r2SCAN meta-GGA predicts that Er2Cu(SO4)2(TeO3)2 [P-1] (remark: without LO-TO splitting) has an ω<sub>max</sub>(Γ) of 1187 cm-1.